Computed values

Compound  Space group  System  Functional  Remark  Surface energy per unit area [J/m2]  lab value
tetragonal YScAgCu  P4mm  (110) slab, 4.8-Å-thick slab  HSEsol  doubtful: it includes the strain energy of another functional's geometry  1.22  -
monoclinic InGa<sub>2</sub>BAs<sub>4</sub>  Cm  (010) slab, 3.9-Å-thick slab  MACE-MPA-0 (machine-learned potential)  -  0.33  -
tetragonal Hf<sub>2</sub>Ta<sub>2</sub>NbC<sub>5</sub>  I4/mmm  (001) slab, 11.2-Å-thick slab  DFT-PBEsol  -  1.89  -
trigonal SrLaZn<sub>2</sub>Si<sub>2</sub>  P-3m1  (11-20) slab, 10.5-Å-thick slab  PET-OMat-S (machine-learned potential)  -  1.04  -
monoclinic CoPS  P2<sub>1</sub>/c  (100) slab, 10.7-Å-thick slab  DFT-PBEsol  -  0.87  -
orthorhombic Au<sub>3</sub>In<sub>2</sub>Sb  Cmcm  (010) slab, 3.7-Å-thick slab  DFT-PBEsol  -  0.61  -
Ni3Ag3Sn2  R-3m  (11-20) surface, 8.7 Å film  DFT-PBEsol  -  1.11  -
tetragonal CaAl<sub>2</sub>Se<sub>4</sub>  I422  (100) slab, 3.7-Å-thick slab  hybrid DFT (HSE06)  -  0.17  -
tetragonal Ir<sub>3</sub>PtAl<sub>4</sub>  P4/mmm  (110) slab, 4.1-Å-thick slab  hybrid DFT (HSE06)  doubtful: it includes the strain energy of another functional's geometry  2.35  -
tetragonal LaPtPdAl<sub>2</sub>  P4/nmm  (100) slab, 4.4-Å-thick slab  optB88-vdW  doubtful: it includes the strain energy of another functional's geometry  1.35  -
tetragonal Sc<sub>5</sub>CoAg<sub>4</sub>  P4/mmm  (110) slab, 4.6-Å-thick slab  BEEF-vdW  doubtful: it includes the strain energy of another functional's geometry  1.14  -
Hf5AlPb2  I4/mcm  (101) surface, 12.3 Å film  DFT-PBEsol  -  1.71  -
Co3Ni  Pmmn  (100) surface, 6.0 Å film  MEAM (force field)  -  1.77  -
MoZnInF6  P312  (11-20) surface, 8.2 Å film  DFT (r2SCAN)  -  0.53  -
ScAsTe  P4/nmm  (100) surface, 7.8 Å film  PET-MAD-S 1.6 (machine-learned potential)  -  0.69  -
ZnTe  P6422  (11-20) surface, 11.4 Å film  DFT (r2SCAN)  -  0.39  ZnTe (F-43m): surface energy = 0.56 J/m² ((110) face, fracture energy, fracture experiments)
orthorhombic Sc<sub>2</sub>GaTe  Cmcm  (010) slab, 11.0-Å-thick slab  MS0  doubtful: it includes the strain energy of another functional's geometry  0.17  -
Sr8Ag  I4/mmm  (100) surface, 13.7 Å film  DFT-PBEsol  -  0.36  -
Cs2TaI6  Fm-3m  (111) surface, 13.1 Å film  PET-OMat-S (machine-learned potential)  -  0.03  -
monoclinic Ti<sub>4</sub>TaRu  C2/m  (010) slab, 6.7-Å-thick slab  optB88-vdW  doubtful: it includes the strain energy of another functional's geometry  2.30  -
monoclinic Ti<sub>4</sub>MoBi  C2/m  (100) slab, 14.3-Å-thick slab  DFT-PBEsol  -  2.22  -
hexagonal Yb<sub>5</sub>Si<sub>3</sub>  P6<sub>3</sub>/mcm  (10-11) slab, 4.8-Å-thick slab  HISS  doubtful: it includes the strain energy of another functional's geometry  0.59  -
tetragonal FeSb<sub>2</sub>O<sub>6</sub>  P4<sub>2</sub>/mnm  (100) slab, 7.0-Å-thick slab  DFT (r2SCAN)  -  1.28  -
tetragonal NbRh<sub>2</sub>Al<sub>3</sub>  P4/mmm  (110) slab, 4.2-Å-thick slab  HSEsol+SOC  doubtful: it includes the strain energy of another functional's geometry  2.14  -
monoclinic ordered InGa<sub>0.5</sub>Al<sub>0.5</sub>Se<sub>3</sub>  C2/c  (001) slab, 10.5-Å-thick slab  DFT (r2SCAN)  -  0.34  -
tetragonal Ti<sub>3</sub>NbRu<sub>4</sub>  P4/mmm  (110) slab, 10.8-Å-thick slab  PET-MAD-S 1.6 (machine-learned potential)  -  2.59  -
hexagonal Y<sub>3</sub>NiIn<sub>3</sub>Sn<sub>2</sub>  P-62m  (10-10) slab, 6.5-Å-thick slab  DFT (r2SCAN)  -  0.84  -
monoclinic Ag<sub>5</sub>SnSe<sub>6</sub>  C2/m  (010) slab, 11.6-Å-thick slab  r2SCAN+SOC  doubtful: it includes the strain energy of another functional's geometry  0.47  -
ScZr5N6  C2/m  (010) surface, 14.5 Å film  HISS  doubtful: it includes the strain energy of another functional's geometry  3.14  -
tetragonal FePd<sub>3</sub>  I4/mmm  (100) slab, 3.8-Å-thick slab  BLYP  doubtful: it includes the strain energy of another functional's geometry  1.07  -
monoclinic Zr<sub>2</sub>Pt<sub>2</sub>Ga  C2/c  (010) slab, 5.6-Å-thick slab  hybrid DFT (HSE06)  doubtful: it includes the strain energy of another functional's geometry  1.78  -
orthorhombic IrPTe  Pca2<sub>1</sub>  (010) slab, 18.2-Å-thick slab  SCAN+rVV10  doubtful: it includes the strain energy of another functional's geometry  1.16  -